Computed values

We ran ωB97M-V/SMD//B3LYP-D4 on aqueous Ti(OH)3-NH2 (before any attack on the bond shown by the dash) and found that its Ti-N Wiberg bond order (bond to the leaving group) is 0.42, its intrinsic atomic orbital (IAO) charge on the Ti center is 1.43 e, its leaving-nitrogen IAO charge is -0.80 e, its HOMO energy level (E_HOMO) is -11.092 eV and its LUMO energy (may be a diffuse state) is 0.663 eV.